TiCoCu₂ in No. 123
functional: r2SCAN
remark: doubtful: the cell and its end members may not have kept one structure
energy of mixing from TiCu3 and TiCo3 in the Pm-3m structure: -20.15 meV/atom